Q: What does r2SCAN, with a whole hole give for ZnGeP2O8 [C2/m] (element: P, hole: whole)?
A: The first-inflection energy of the phosphorus K absorption edge with a full 1s core hole is 2149.8 eV, the position of the first P K-edge XANES peak (full core hole) is 2152.4 eV, the absorption cross-section at the first P K-edge peak with a full core hole is 0.825 Mb and the energy of the strongest P K-edge peak (full core hole) is 2152.4 eV.